First-principles data

| crystal | symmetry | system | theory | calculated maximum gap around the Fermi energy [eV] | calculated energy separation between the highest filled and lowest empty states [eV] |
|---|---|---|---|---|---|
| KNaTiF<sub>6</sub> | P312 | neutral xenon at an interstitial site, 27-atom cell | HSE06 | 5.719 | 5.719 |